DFT results

Measurements on unstrained CdSe (P63mc) find a hole mass of 0.6 m_e (density-of-states).
Task: estimate the rSCAN result for zinc-blende cadmium selenide [F$\bar{4}$3m] (ε_[001] = -1.6%, uniaxial).
Answer: directionally averaged hole effective mass (harmonic mean) 0.218 m0, total energy per atom referenced to zero strain 0.564 meV per atom and tension-positive uniaxial stress -0.379 GPa